First-principles data

Crystal  Space group  System  Functional  Electron affinity [eV]
Ga2PAs  P3m1  (11-20) surface plane, 3.9 Å thick layer  HSE06@PBE  3.49
hafnium(IV) oxide  -  (100)-oriented slab, ≈10 Å thick, O → Se substitution at the outermost O sites  LAK  4.65